Calculated properties

According to PBEsol, Ta2W2Al in I4/mmm (on the lattice of Ta2W2Cu) has a D(E) averaged from about 0.2 eV below to about 0.2 eV above E_F of 0.835 states/eV per atom.
According to LDA, W4Cu in I4/m (remark: doubtful: it includes the strain energy of another functional's geometry) has a formation energy of 0.33 eV per atom.
At the HSE03 level, WMo3 in C2/m shows a calculated VBM–CBM gap of 0.00 eV.
According to PBEsol, Fe2RuGa3 in P4/mmm has a volume per atom of 12.3 Å³ per atom.
According to HSE06, Sr2Fe2OSe2F2 in I4/mmm (at 12 GPa) has a net magnetic moment μ of 0.89 μ_B/atom.
At the r2SCAN level, MnRh2Al3 in P4/mmm ((110) in-plane biaxial strain of +1%) shows a lattice parameter along the a axis of 2.930 angstrom, a unit cell dimension c of 9.467 angstrom, a D_calc of 6.985 g/cm^3, an average nearest-neighbor distance of 2.578 angstrom, a minimum first-shell distance around Mn of 2.639 angstrom and a longest Mn–X distance (X = first-shell neighbor) of 2.666 angstrom.
According to PET-OMat-S (machine-learned potential), LuAlO3 in Pmc21 has a directionally averaged lattice thermal conductivity κ_L at 300 K of 5.370 W/(m K) and an average κ_L at 300 K (isotopically pure) of 5.372 W/(m K). Experimentally, LuAlO3 (perovskite, Pnma) has a thermal conductivity of 11 W/(m K) (single crystal, undoped, approximate literature average).
According to optB88-vdW, YScO3 in Imma has a volume per atom of 12.7 Å³ per atom.
At the MS2 level, TiSn2Se6 in P-31m (remark: doubtful: it includes the strain energy of another functional's geometry) shows a formation energy of -0.60 eV per atom.
At the HSE06 level, Ti2GaN in R-3m (at 5 GPa) (remark: without LO-TO splitting) shows a highest optical phonon frequency at Γ of 636 cm⁻¹.
According to LDA, TiW2C2 in Immm has a D(E) averaged from about 0.2 eV below to about 0.2 eV above E_F of 0.405 states/eV per atom.
According to PBEsol, Cd2HfO4 in C2/m ((001) in-plane biaxial strain of +0.75%) has a strain energy of 0.628 meV/atom and a mean biaxial stress (tension positive) of 0.980 GPa.
At the r2SCAN level, SrAg2PbS4 in I-42m (ε_[100] = -0.75%, uniaxial) shows a D(E) averaged from about 0.2 eV below to about 0.2 eV above E_F of 0.555 states/eV per atom, a strain energy of 0.334 meV/atom and a uniaxial stress (+ tensile, − compressive) of -0.640 GPa.
According to PET-OMat-S (machine-learned potential), Ta6IrPd in I4/mmm (remark: without LO-TO splitting) has a highest optical phonon frequency at Γ of 175 cm⁻¹.
According to r2SCAN, In2NAs in R3m (remark: doubtful) has an electrical resistivity at 300 K of 74.0 μΩ cm.
According to BEEF-vdW, KGaSi in P63/mmc (remark: without LO-TO splitting) has a highest optical phonon frequency at Γ of 358 cm⁻¹.